1. Si2H6(ad) on a Mo(110) slab preloaded with 2.3 acac ligands per nm², 1.75 nm² cell, acac: acetylacetonate: rev-vdW-DF2 (remark: it may split as it lands; the layer has a lower arrangement that the search missed) minimum adsorbate–surface Si–Mo distance 2.54 Å, minimum adsorbate–surface H–Mo distance 1.83 Å, length of the longest Si-H bond within the adsorbed species 1.76 Å, intra-adsorbate Si–Si bond length 2.36 Å